DFT results

Task: estimate the DFT (PBE) result for Li2TaNbO6 (R3, #146).
Answer: energy of mixing from LiNbO3 and LiTaO3 in the R-3 structure 0.814 meV/atom